Simulation summary

## Ni7PdAl4 (Pm)
r2SCAN+rVV10 results
calculated energy gap: 0.00 eV

## PtIr2Ge4 (R-3m)
HSE06 results
formation energy from the elements: -0.39 eV atom⁻¹